zinc blende AlN with Be on 4.17% of the cation sites and Sn on 4.17% of the cation sites, stress-free, one quasi-random Al44Be2Sn2N48 cell
functional: HSE06 on r2SCAN+rVV10 geometries
remark: not checked against measurements
valence-band-edge shift from the wurtzite phase, referenced to the anions: 0.20 eV
CBM offset from the wurtzite phase with alignment at the anions: -0.67 eV

zinc-blende-type ZnS alloyed with Cd at a cation fraction of 8.33%, stress-free, one quasi-random Zn44Cd4S48 cell
functional: HSE06 on r2SCAN+rVV10 geometries
remark: not checked against measurements
valence-band-edge shift from the wurtzite phase, referenced to the anions: -0.01 eV
CBM offset from the wurtzite phase with alignment at the anions: -0.08 eV